DFT results

Within v2-sregTM, the (100) surface of MnCo (Pmma) (7.8 Å film) is found to have a DOS within ~0.2 eV of E$_{F}$ of 1.400 states/eV per atom.

RhIrLa$_{2}$B$_{2}$N$_{2}$ (P$\bar{4}$m2) was studied in PBEsol, where its DOS within ~0.2 eV of E$_{F}$ equals 0.234 states/eV per atom, its G$_{H}$ equals 77.66 GPa, its isotropic Young's modulus in the Voigt–Reuss–Hill (VRH) scheme equals 205.0 GPa, its elastic modulus C$_{11}$ equals 259.8 GPa, its elastic modulus C$_{12}$ equals 154.3 GPa and its elastic modulus C$_{13}$ equals 139.6 GPa.

Within PBEsol, a (010)-oriented surface of WTa$_{11}$ (Cmmm) (20.8 Å thick film) is found to have a DOS within ~0.2 eV of E$_{F}$ of 1.190 states/eV per atom.

Within vdW-DF2, a (110)-oriented surface of NiCoFe$_{2}$ (Pmmm) (6.1 Å thick film) is found to have a DOS within ~0.2 eV of E$_{F}$ of 1.071 states/eV per atom, a spin polarization P close to the Fermi level of -69.34 % and a maximum site-projected spin moment of 2.778 μB.

Within r2SCAN, NiZrHf$_{2}$ (P4/mmm) is found to have a DOS within ~0.2 eV of E$_{F}$ of 0.868 states/eV per atom and an average band velocity magnitude at E$_{F}$ of 3.120 10⁵ m/s.

The (11-20) surface of Zr3C2 (R-3m) (9.9 Å film) was studied in r2SCAN, where its DOS within ~0.2 eV of E$_{F}$ equals 0.636 states/eV per atom.

A thin (111)-oriented layer of In$_{3}$Yb (approx. thickness 8 Å, Ga instead of the outermost In) was studied in PBEsol (remark: doubtful), where its DOS within ~0.2 eV of E$_{F}$ equals 0.599 states/eV per atom.

Within r2SCAN+SOC, the (101) surface of Au2SiTe4 (I-42m) (15.6 Å film) is found to have a DOS within ~0.2 eV of E$_{F}$ of 0.573 states/eV per atom.